DFT results

| compound | space group | system | method | remark | result | experimental value |
|---|---|---|---|---|---|---|
| PdPt₂Sb₂ | R-3m, No. 166 | - | HISS | - | theoretical band gap 0.0 eV | - |
| AgScMnCl₆ | P312, No. 149 | - | DFT-r2SCAN | - | energy of formation -1.8 eV/atom | - |
| SSe₂ | P4₁2₁2, No. 92 | - | DFT-r2SCAN | - | volume 27 Å³/atom | - |
| Ag2Cu2TiS4 | I-42m | - | MACE-MPA-0 (machine-learned potential) | - | lowest optical phonon at the zone centre (negative if imaginary) 47.10 cm⁻¹ | - |
| Zr₈Fe₃Ni | P422, No. 89 | - | DFT-r2SCAN | without LO-TO splitting | top optical phonon 263 cm-1 | - |
| CaCd₂ZnTe₄ | R3m, No. 160 | - | PET-OMat-S+D3(BJ) (machine-learned potential) | - | volume 35 Å³/atom | - |
| C49 HfSi₂ | Cmcm, No. 63 | +1.5% biaxial strain in the (010) plane | M06-SX | - | theoretical band gap 0.0 eV | unstrained HfSi2 (Cmcm): band gap = 0 eV (metallic, no gap) |
| SrAlAuS₃ | Cmcm, No. 63 | - | vdW-DF | - | hole mass (harmonic mean over directions) 0.929 m_e | - |